Compound, Symmetry, Case, Method, Remark, Result
manganese trifluoride, "R-3, rhombohedral", transition: Curie, r2SCAN linear response, -, spin-wave stiffness D from linear response 171 meV Å²
Sc2ZrS4, "Cmmm, orthorhombic", -, r2SCAN+rVV10, -, net magnetic moment μ 0.00 μB per atom
Li2PdPb, Fm-3m, -, r2SCAN, -, V/N 16.1 Å3/atom
CsMoF6, P-1, -, r2SCAN+U, the magnetic order is undecided, net magnetic moment μ 0.12 μB per atom